DFT results

Calculations on triclinic MnH₁₀C₈O₁₂ in P-1 with HSE06 yield a calculated energy band gap of 3.86 eV.
With HSE06, we obtain for BaSrAsCl in R3m a calculated energy band gap of 1.85 eV.
With HSE06, we obtain for Gd4VO4Se4 in C2/m a calculated energy band gap of 1.84 eV.
With HSE06, we obtain for rhombohedral Rb₂ZnPu₃O₁₂ in R-3m a calculated energy band gap of 2.65 eV.
Calculations on Li7P3S11 in P-1 with HSE06 yield a calculated energy band gap of 3.71 eV.
With r²SCAN, we obtain for orthorhombic Ca₂Au₈Zn₃Ga in C222 a calculated energy band gap of 0.00 eV.
Calculations on monoclinic NaAlF₄ in P2₁/c with HSE06 yield a calculated energy band gap of 9.40 eV.
With HSE06, we obtain for tetragonal Li₅CoN₂Br in P4/mmm a calculated energy band gap of 2.56 eV.
Calculations on orthorhombic GdYO₃ in Pnma with HSE06 yield a calculated energy band gap of 5.71 eV.
Calculations on tetragonal MgIr₄Si₆ in I-42m with HSE06 yield a calculated energy band gap of 0.00 eV.
Calculations on monoclinic Cs₄AuIBr₂ in P2/m with HSE06 yield a calculated energy band gap of 3.91 eV.
Calculations on tetragonal YCoPdSi₂ in I-4m2 with HSE06 yield a calculated energy band gap of 0.00 eV.
With r²SCAN, we obtain for LiGa2NbO6 in C2/c a calculated energy band gap of 3.80 eV.
With r²SCAN, we obtain for HfCo3Si2 in C2/m a calculated energy band gap of 0.00 eV.
With HSE06, we obtain for orthorhombic KNa₂Pu₂O₇ in Cmcm a calculated energy band gap of 2.20 eV.
Calculations on rhombohedral Ba₃SrZn₂W₂O₁₂ in R3m with HSE06 yield a calculated energy band gap of 4.51 eV.